CaAgSb (Pnma), +0.5% biaxial strain in the (001) plane / ωB97X / onset of strong absorption (10 per μm) 5.301 eV / reflectance at 589 nm 20.37 % / refractive index at 589 nm 2.645 / extinction coefficient at 589 nm 0.000 / refractive index at 193 nm 4.314 / extinction coefficient at 193 nm 1.689
γ-MoC (P-6m2), -0.75% biaxial strain in the (0001) plane / PET-OMAD-S (machine-learned potential) / energy relative to the unstrained cell 2.303 meV/atom / mean in-plane stress, positive in tension -4.899 GPa
Cu4Ni2SiGeO10 (Cm), +2.25% uniaxial strain along [001] / DFT (r2SCAN) / volume 11.5 Å³/atom
FePt4Ni4 (I4/mmm), -1.6% uniaxial strain along [100] / DFT-PBEsol / volume 12.6 Å³/atom